DFT results

Q: What does r²SCAN on HSE06 geometries give for F on O's site next to a vacancy of Ge in α-quartz GeO2 in P3121 (charge 0, spin 1/2, about C1 symmetry, nucleus: Ge with 4 O at 1.74 to 1.77 Å, 1.77 Å from the atom with the most spin)?
A: The quadrupole coupling eQVzz/h of ⁷³Ge is 6.50 MHz and the net spin on the atom (in its Voronoi cell) is -0.008 electrons.